Within r2SCAN + SOC, holes in sodium cadmium sulfate (#15) is found to have a 900 K Seebeck coefficient when doped to 1e+18 carriers per cubic centimeter of 794 μV K⁻¹, a 900 K Seebeck coefficient when doped to 1e+19 carriers per cubic centimeter of 595 μV K⁻¹, a 900 K Seebeck coefficient when doped to 1e+20 carriers per cubic centimeter of 397 μV K⁻¹ and a 900 K Seebeck coefficient when doped to 1e+21 carriers per cubic centimeter of 198 μV K⁻¹.

Holes in Al2Ca3As4 (#15) was studied in r2SCAN + SOC, where its 900 K Seebeck coefficient when doped to 1e+18 carriers per cubic centimeter equals 535 μV K⁻¹, its 900 K Seebeck coefficient when doped to 1e+19 carriers per cubic centimeter equals 339 μV K⁻¹, its 900 K Seebeck coefficient when doped to 1e+20 carriers per cubic centimeter equals 163 μV K⁻¹ and its 900 K Seebeck coefficient when doped to 1e+21 carriers per cubic centimeter equals 57 μV K⁻¹.

Holes in Ti3La2O9 (#2) was studied in r2SCAN + SOC, where its 900 K Seebeck coefficient when doped to 1e+18 carriers per cubic centimeter equals 807 μV K⁻¹, its 900 K Seebeck coefficient when doped to 1e+19 carriers per cubic centimeter equals 609 μV K⁻¹, its 900 K Seebeck coefficient when doped to 1e+20 carriers per cubic centimeter equals 411 μV K⁻¹ and its 900 K Seebeck coefficient when doped to 1e+21 carriers per cubic centimeter equals 216 μV K⁻¹.

Holes in In4IrSr (#51) was studied in r2SCAN + SOC (remark: The undoped crystal's own electrons and holes change the coefficient by 10 μV/K or more up to 10²¹ per cm³ at 300 K, up to 10²¹ at 600 K and up to 10²¹ at 900 K, and the second set's often at heavier doping and lower temperature too. Those values hang on the overlap, and on giving electrons and holes the same relaxation time. HSE06 gives these bands no gap), where its 900 K Seebeck coefficient when doped to 1e+18 carriers per cubic centimeter equals 6 μV K⁻¹, its 900 K Seebeck coefficient when doped to 1e+19 carriers per cubic centimeter equals 6 μV K⁻¹, its 900 K Seebeck coefficient when doped to 1e+20 carriers per cubic centimeter equals 5 μV K⁻¹ and its 900 K Seebeck coefficient when doped to 1e+21 carriers per cubic centimeter equals 4 μV K⁻¹.

Electrons in SnGeS3 (#14) was studied in r2SCAN + SOC, where its 900 K Seebeck coefficient when doped to 1e+18 carriers per cubic centimeter equals -733 μV K⁻¹, its 900 K Seebeck coefficient when doped to 1e+19 carriers per cubic centimeter equals -535 μV K⁻¹, its 900 K Seebeck coefficient when doped to 1e+20 carriers per cubic centimeter equals -339 μV K⁻¹ and its 900 K Seebeck coefficient when doped to 1e+21 carriers per cubic centimeter equals -153 μV K⁻¹.

Holes in PdAg2CaF6 (#12) was studied in r2SCAN + SOC (remark: The undoped crystal's own electrons and holes change the coefficient by 10 μV/K or more up to 10¹⁸ per cm³ at 900 K, and the second set's often at heavier doping and lower temperature too. Those values hang on the gap, and on giving electrons and holes the same relaxation time. r2SCAN usually makes a gap too narrow. HSE06 gives these bands a gap of 3.35 eV; The holes are so heavy that they may hop rather than move in bands, which the calculation assumes), where its 900 K Seebeck coefficient when doped to 1e+18 carriers per cubic centimeter equals 818 μV K⁻¹, its 900 K Seebeck coefficient when doped to 1e+19 carriers per cubic centimeter equals 633 μV K⁻¹, its 900 K Seebeck coefficient when doped to 1e+20 carriers per cubic centimeter equals 435 μV K⁻¹ and its 900 K Seebeck coefficient when doped to 1e+21 carriers per cubic centimeter equals 233 μV K⁻¹.

Within r2SCAN + SOC, electrons in thorium diphosphate (#205) (remark: The electrons are so heavy that they may hop rather than move in bands, which the calculation assumes) is found to have a 900 K Seebeck coefficient when doped to 1e+18 carriers per cubic centimeter of -1007 μV K⁻¹, a 900 K Seebeck coefficient when doped to 1e+19 carriers per cubic centimeter of -810 μV K⁻¹, a 900 K Seebeck coefficient when doped to 1e+20 carriers per cubic centimeter of -612 μV K⁻¹ and a 900 K Seebeck coefficient when doped to 1e+21 carriers per cubic centimeter of -420 μV K⁻¹.

Within r2SCAN + SOC, holes in Sr3W2O9 (C2/c) is found to have a 900 K Seebeck coefficient when doped to 1e+18 carriers per cubic centimeter of 822 μV K⁻¹, a 900 K Seebeck coefficient when doped to 1e+19 carriers per cubic centimeter of 624 μV K⁻¹, a 900 K Seebeck coefficient when doped to 1e+20 carriers per cubic centimeter of 426 μV K⁻¹ and a 900 K Seebeck coefficient when doped to 1e+21 carriers per cubic centimeter of 228 μV K⁻¹.

Within HSE06 + SOC, electrons in Ir6Sn5B2 (P-62m) is found to have a 900 K Seebeck coefficient when doped to 1e+18 carriers per cubic centimeter of 6 μV K⁻¹, a 900 K Seebeck coefficient when doped to 1e+19 carriers per cubic centimeter of 6 μV K⁻¹, a 900 K Seebeck coefficient when doped to 1e+20 carriers per cubic centimeter of 5 μV K⁻¹ and a 900 K Seebeck coefficient when doped to 1e+21 carriers per cubic centimeter of 0 μV K⁻¹.

Electrons in Li2PbO3 (C2/c) was studied in r2SCAN + SOC, where its 900 K Seebeck coefficient when doped to 1e+18 carriers per cubic centimeter equals -525 μV K⁻¹, its 900 K Seebeck coefficient when doped to 1e+19 carriers per cubic centimeter equals -328 μV K⁻¹ and its 900 K Seebeck coefficient when doped to 1e+20 carriers per cubic centimeter equals -150 μV K⁻¹.

Within HSE06 + SOC, electrons in AlCuSeS (#24) is found to have a 900 K Seebeck coefficient when doped to 1e+18 carriers per cubic centimeter of -491 μV K⁻¹, a 900 K Seebeck coefficient when doped to 1e+19 carriers per cubic centimeter of -300 μV K⁻¹ and a 900 K Seebeck coefficient when doped to 1e+20 carriers per cubic centimeter of -154 μV K⁻¹.

Within HSE06 + SOC, holes in Y2Te4O11 (#15) is found to have a 900 K Seebeck coefficient when doped to 1e+18 carriers per cubic centimeter of 776 μV K⁻¹, a 900 K Seebeck coefficient when doped to 1e+19 carriers per cubic centimeter of 578 μV K⁻¹, a 900 K Seebeck coefficient when doped to 1e+20 carriers per cubic centimeter of 380 μV K⁻¹ and a 900 K Seebeck coefficient when doped to 1e+21 carriers per cubic centimeter of 186 μV K⁻¹.

Holes in ZnCu2SiTe3S (#8) was studied in HSE06 + SOC, where its 900 K Seebeck coefficient when doped to 1e+18 carriers per cubic centimeter equals 620 μV K⁻¹, its 900 K Seebeck coefficient when doped to 1e+19 carriers per cubic centimeter equals 434 μV K⁻¹, its 900 K Seebeck coefficient when doped to 1e+20 carriers per cubic centimeter equals 257 μV K⁻¹ and its 900 K Seebeck coefficient when doped to 1e+21 carriers per cubic centimeter equals 128 μV K⁻¹.

Holes in Sc2TiO5 (Cmcm) was studied in r2SCAN + SOC, where its 900 K Seebeck coefficient when doped to 1e+18 carriers per cubic centimeter equals 770 μV K⁻¹, its 900 K Seebeck coefficient when doped to 1e+19 carriers per cubic centimeter equals 572 μV K⁻¹, its 900 K Seebeck coefficient when doped to 1e+20 carriers per cubic centimeter equals 374 μV K⁻¹ and its 900 K Seebeck coefficient when doped to 1e+21 carriers per cubic centimeter equals 185 μV K⁻¹.

Electrons in soddyite (U2SiO8·2H2O) was studied in HSE06 + SOC (remark: The electrons are so heavy that they may hop rather than move in bands, which the calculation assumes), where its 900 K Seebeck coefficient when doped to 1e+18 carriers per cubic centimeter equals -842 μV K⁻¹, its 900 K Seebeck coefficient when doped to 1e+19 carriers per cubic centimeter equals -644 μV K⁻¹, its 900 K Seebeck coefficient when doped to 1e+20 carriers per cubic centimeter equals -445 μV K⁻¹ and its 900 K Seebeck coefficient when doped to 1e+21 carriers per cubic centimeter equals -245 μV K⁻¹.

Within HSE06 + SOC, holes in Ca3Ga4O9 (Cmm2) (remark: The holes are so heavy that they may hop rather than move in bands, which the calculation assumes) is found to have a 900 K Seebeck coefficient when doped to 1e+18 carriers per cubic centimeter of 775 μV K⁻¹, a 900 K Seebeck coefficient when doped to 1e+19 carriers per cubic centimeter of 577 μV K⁻¹, a 900 K Seebeck coefficient when doped to 1e+20 carriers per cubic centimeter of 379 μV K⁻¹ and a 900 K Seebeck coefficient when doped to 1e+21 carriers per cubic centimeter of 187 μV K⁻¹.

Within r2SCAN + SOC, electrons in In2TeS4 (I4/m) is found to have a 900 K Seebeck coefficient when doped to 1e+18 carriers per cubic centimeter of -615 μV K⁻¹, a 900 K Seebeck coefficient when doped to 1e+19 carriers per cubic centimeter of -417 μV K⁻¹, a 900 K Seebeck coefficient when doped to 1e+20 carriers per cubic centimeter of -227 μV K⁻¹ and a 900 K Seebeck coefficient when doped to 1e+21 carriers per cubic centimeter of -88 μV K⁻¹.

Holes in ZnCd2S3 (#44) was studied in HSE06 + SOC, where its 900 K Seebeck coefficient when doped to 1e+18 carriers per cubic centimeter equals 733 μV K⁻¹, its 900 K Seebeck coefficient when doped to 1e+19 carriers per cubic centimeter equals 535 μV K⁻¹, its 900 K Seebeck coefficient when doped to 1e+20 carriers per cubic centimeter equals 340 μV K⁻¹ and its 900 K Seebeck coefficient when doped to 1e+21 carriers per cubic centimeter equals 162 μV K⁻¹.

Electrons in SrSi7N10 (Pc) was studied in HSE06 + SOC, where its 900 K Seebeck coefficient when doped to 1e+18 carriers per cubic centimeter equals -548 μV K⁻¹, its 900 K Seebeck coefficient when doped to 1e+19 carriers per cubic centimeter equals -352 μV K⁻¹, its 900 K Seebeck coefficient when doped to 1e+20 carriers per cubic centimeter equals -172 μV K⁻¹ and its 900 K Seebeck coefficient when doped to 1e+21 carriers per cubic centimeter equals -70 μV K⁻¹.

Electrons in Be2RbP3O10 (#15) was studied in r2SCAN + SOC, where its 900 K Seebeck coefficient when doped to 1e+18 carriers per cubic centimeter equals -558 μV K⁻¹, its 900 K Seebeck coefficient when doped to 1e+19 carriers per cubic centimeter equals -361 μV K⁻¹ and its 900 K Seebeck coefficient when doped to 1e+20 carriers per cubic centimeter equals -176 μV K⁻¹.

Within r2SCAN + SOC, holes in SnMgCu2Te4 (#121) (remark: The undoped crystal's own electrons and holes change the coefficient by 10 μV/K or more up to 10¹⁹ per cm³ at 600 K and up to 10²⁰ at 900 K, and the second set's often at heavier doping and lower temperature too. Those values, of which some even have their sign reversed, hang on the gap, and on giving electrons and holes the same relaxation time. r2SCAN usually makes a gap too narrow. HSE06 gives these bands a gap of 0.75 eV) is found to have a 900 K Seebeck coefficient when doped to 1e+18 carriers per cubic centimeter of -18 μV K⁻¹, a 900 K Seebeck coefficient when doped to 1e+19 carriers per cubic centimeter of 68 μV K⁻¹, a 900 K Seebeck coefficient when doped to 1e+20 carriers per cubic centimeter of 218 μV K⁻¹ and a 900 K Seebeck coefficient when doped to 1e+21 carriers per cubic centimeter of 105 μV K⁻¹.

Within HSE06 + SOC, holes in YAgMo2O8 (C2/m) is found to have a 900 K Seebeck coefficient when doped to 1e+18 carriers per cubic centimeter of 763 μV K⁻¹, a 900 K Seebeck coefficient when doped to 1e+19 carriers per cubic centimeter of 564 μV K⁻¹, a 900 K Seebeck coefficient when doped to 1e+20 carriers per cubic centimeter of 366 μV K⁻¹ and a 900 K Seebeck coefficient when doped to 1e+21 carriers per cubic centimeter of 166 μV K⁻¹.

Within r2SCAN + SOC, electrons in Ga2InAs3 (#9) (remark: The undoped crystal's own electrons and holes change the coefficient by 10 μV/K or more up to 10¹⁸ per cm³ at 900 K, and the second set's often at heavier doping and lower temperature too. Those values hang on the gap, and on giving electrons and holes the same relaxation time. r2SCAN usually makes a gap too narrow. HSE06 gives these bands a gap of 0.91 eV) is found to have a 900 K Seebeck coefficient when doped to 1e+18 carriers per cubic centimeter of -246 μV K⁻¹ and a 900 K Seebeck coefficient when doped to 1e+19 carriers per cubic centimeter of -122 μV K⁻¹.

Electrons in SrF4 (C2/m) was studied in HSE06 + SOC (remark: The electrons are so heavy that they may hop rather than move in bands, which the calculation assumes), where its 900 K Seebeck coefficient when doped to 1e+18 carriers per cubic centimeter equals -900 μV K⁻¹, its 900 K Seebeck coefficient when doped to 1e+19 carriers per cubic centimeter equals -702 μV K⁻¹, its 900 K Seebeck coefficient when doped to 1e+20 carriers per cubic centimeter equals -503 μV K⁻¹ and its 900 K Seebeck coefficient when doped to 1e+21 carriers per cubic centimeter equals -302 μV K⁻¹.

Electrons in B3 beryllium sulphide was studied in HSE06 + SOC, where its 900 K Seebeck coefficient when doped to 1e+18 carriers per cubic centimeter equals -611 μV K⁻¹, its 900 K Seebeck coefficient when doped to 1e+20 carriers per cubic centimeter equals -223 μV K⁻¹ and its 900 K Seebeck coefficient when doped to 1e+21 carriers per cubic centimeter equals -76 μV K⁻¹.

Within HSE06 + SOC, holes in AgAsTeO6 (#163) is found to have a 900 K Seebeck coefficient when doped to 1e+18 carriers per cubic centimeter of 832 μV K⁻¹, a 900 K Seebeck coefficient when doped to 1e+19 carriers per cubic centimeter of 634 μV K⁻¹, a 900 K Seebeck coefficient when doped to 1e+20 carriers per cubic centimeter of 435 μV K⁻¹ and a 900 K Seebeck coefficient when doped to 1e+21 carriers per cubic centimeter of 235 μV K⁻¹.

Holes in Cd5OS4 (#119) was studied in r2SCAN + SOC (remark: The undoped crystal's own electrons and holes change the coefficient by 10 μV/K or more up to 10¹⁸ per cm³ at 900 K, and the second set's often at heavier doping and lower temperature too. Those values hang on the gap, and on giving electrons and holes the same relaxation time. r2SCAN usually makes a gap too narrow. HSE06 gives these bands a gap of 1.72 eV), where its 900 K Seebeck coefficient when doped to 1e+18 carriers per cubic centimeter equals 724 μV K⁻¹, its 900 K Seebeck coefficient when doped to 1e+19 carriers per cubic centimeter equals 566 μV K⁻¹, its 900 K Seebeck coefficient when doped to 1e+20 carriers per cubic centimeter equals 369 μV K⁻¹ and its 900 K Seebeck coefficient when doped to 1e+21 carriers per cubic centimeter equals 181 μV K⁻¹.

Electrons in Nb2Sr3O8 (#166) was studied in r2SCAN + SOC, where its 900 K Seebeck coefficient when doped to 1e+18 carriers per cubic centimeter equals -548 μV K⁻¹, its 900 K Seebeck coefficient when doped to 1e+19 carriers per cubic centimeter equals -352 μV K⁻¹, its 900 K Seebeck coefficient when doped to 1e+20 carriers per cubic centimeter equals -175 μV K⁻¹ and its 900 K Seebeck coefficient when doped to 1e+21 carriers per cubic centimeter equals -95 μV K⁻¹.

Electrons in lithium phosphate monobasic (#33) was studied in HSE06 + SOC, where its 900 K Seebeck coefficient when doped to 1e+18 carriers per cubic centimeter equals -560 μV K⁻¹, its 900 K Seebeck coefficient when doped to 1e+19 carriers per cubic centimeter equals -363 μV K⁻¹ and its 900 K Seebeck coefficient when doped to 1e+20 carriers per cubic centimeter equals -177 μV K⁻¹.

Holes in holmium oxide chloride (#129) was studied in DFT-HSE06, where its 900 K Seebeck coefficient when doped to 1e+18 carriers per cubic centimeter equals 846 μV K⁻¹, its 900 K Seebeck coefficient when doped to 1e+19 carriers per cubic centimeter equals 648 μV K⁻¹, its 900 K Seebeck coefficient when doped to 1e+20 carriers per cubic centimeter equals 450 μV K⁻¹ and its 900 K Seebeck coefficient when doped to 1e+21 carriers per cubic centimeter equals 258 μV K⁻¹.

Holes in SnSrSeS (#25) was studied in r2SCAN + SOC (remark: The undoped crystal's own electrons and holes change the coefficient by 10 μV/K or more up to 10¹⁸ per cm³ at 600 K and up to 10¹⁹ at 900 K, and the second set's often at heavier doping and lower temperature too. Those values hang on the gap, and on giving electrons and holes the same relaxation time. r2SCAN usually makes a gap too narrow. HSE06 gives these bands a gap of 0.47 eV), where its 900 K Seebeck coefficient when doped to 1e+18 carriers per cubic centimeter equals 139 μV K⁻¹, its 900 K Seebeck coefficient when doped to 1e+19 carriers per cubic centimeter equals 285 μV K⁻¹ and its 900 K Seebeck coefficient when doped to 1e+20 carriers per cubic centimeter equals 174 μV K⁻¹.

Within r2SCAN + SOC, electrons in GaScF6 (#225) (remark: The electrons are so heavy that they may hop rather than move in bands, which the calculation assumes) is found to have a 900 K Seebeck coefficient when doped to 1e+18 carriers per cubic centimeter of -968 μV K⁻¹, a 900 K Seebeck coefficient when doped to 1e+19 carriers per cubic centimeter of -771 μV K⁻¹, a 900 K Seebeck coefficient when doped to 1e+20 carriers per cubic centimeter of -573 μV K⁻¹ and a 900 K Seebeck coefficient when doped to 1e+21 carriers per cubic centimeter of -374 μV K⁻¹.